First-principles data

Q: What does r²SCAN give for Sc6RuGa2 (space group P-62m)?
A: The net magnetization is 0.1 μ_B/atom.

Task: estimate the r²SCAN+U result for quadruple perovskite YCu3Fe4O12 (space group Im-3).
Answer: net magnetization 0.0 μ_B/atom

Q: What does r²SCAN give for monoclinic Ni8Pt2Sn (space group No. 12)?
A: The net magnetization is 0.4 μ_B/atom.

Q: What does r²SCAN give for cubic Ba2NpTiO6 (space group No. 225)?
A: The net magnetization is 0.0 μ_B/atom.

Q: What does r²SCAN+rVV10 give for monoclinic K2PaNpS4 (space group No. 10)?
A: The net magnetization is 0.0 μ_B/atom.

Task: estimate the r²SCAN result for tetragonal Mn4N3 (space group No. 139).
Answer: net magnetization 0.1 μ_B/atom

Q: What does r²SCAN give for tetragonal FePdPtAg (space group No. 99)?
A: The net magnetization is 1.0 μ_B/atom.

Task: estimate the r²SCAN+rVV10 result for monoclinic Sr3Pu2HfAs6 (space group No. 12).
Answer: net magnetization 0.0 μ_B/atom

Task: estimate the r²SCAN result for orthorhombic Fe3Pd13 (space group No. 38).
Answer: net magnetization 0.9 μ_B/atom

Q: What does r²SCAN give for tetragonal V4WPt5 (space group No. 123)?
A: The net magnetization is 0.0 μ_B/atom.

Task: estimate the r²SCAN result for tetragonal Ni15RhGe4 (space group No. 123).
Answer: net magnetization 0.3 μ_B/atom

Q: What does r²SCAN+U+rVV10 give for triclinic Ni(NO3)2·4H2O (space group No. 2)?
A: The net magnetization is 0.1 μ_B/atom.

Q: What does r²SCAN give for orthorhombic La5In2Ga (space group No. 55)?
A: The net magnetization is 0.0 μ_B/atom.

Q: What does r²SCAN+U give for monoclinic Pb2CoPuO6 (space group No. 12)?
A: The net magnetization is 0.5 μ_B/atom.

Q: What does r²SCAN give for MnP-type FeAs?
A: The net magnetization is 0.0 μ_B/atom.

Q: What does r²SCAN give for KCuPu2S4 (space group Cmcm)?
A: The net magnetization is 0.0 μ_B/atom.

Task: estimate the r²SCAN+U result for orthorhombic MnFe3(PO4)4 (space group No. 31).
Answer: net magnetization 0.0 μ_B/atom

Task: estimate the r²SCAN result for tetragonal ScZrCu (space group No. 107).
Answer: net magnetization 0.2 μ_B/atom

Task: estimate the r²SCAN result for triclinic RbNa2AgF8 (space group No. 2).
Answer: net magnetization 0.0 μ_B/atom

Q: What does r²SCAN+rVV10 give for monoclinic Na2PbUSe4 (space group No. 10)?
A: The net magnetization is 0.0 μ_B/atom.

Task: estimate the r²SCAN result for C-type Yb2O3.
Answer: net magnetization 0.2 μ_B/atom

Q: What does r²SCAN+U give for tetragonal K2NiWO2(PO4)2 (space group No. 92)?
A: The net magnetization is 0.1 μ_B/atom.

Q: What does r²SCAN give for Ce2TaMoN6 (space group P21/c)?
A: The net magnetization is 0.0 μ_B/atom.

Q: What does r²SCAN+rVV10 give for cubic Fr2GdAgCl6 (space group No. 225)?
A: The net magnetization is 0.7 μ_B/atom.